1. monoclinic WSe₃O₁₂ (#5), +2% [001] uniaxial strain: r2SCAN volume 9.8 Å³/atom
2. orthorhombic BaAlCuTe₂Se (#36): PET-OMat-S (machine-learned potential) volume 27.8 Å³/atom
3. PtFe6Ni7 (P4/mmm), at 1.5 GPa: PBEsol volume 11.1 Å³/atom
4. Mn4Pd3Ni (I4/mmm): PBEsol volume 13.8 Å³/atom